Calculated properties

Bi11Ni8Er11 (space group C2, #5) by r²SCAN+rVV10 -> crystal density 10.95 g/cm3, signed distance to the hull of all other phases (positive above) 23 meV atom⁻¹, density of states at the Fermi level 0.10 per eV per atom
Tl4La3Na (space group Im-3m, #229) by r²SCAN -> crystal density 8.50 g/cm3, signed distance to the hull of all other phases (positive above) 21 meV atom⁻¹, crystal binding energy relative to isolated atoms 3.10 eV per atom, density of states at the Fermi level 0.76 per eV per atom